Computed values

| compound | symmetry | method | magnetic moment [μB per atom] |
|---|---|---|---|
| Zn2HgAg2 | P4/mbm | r2SCAN+rVV10 | 0.00 |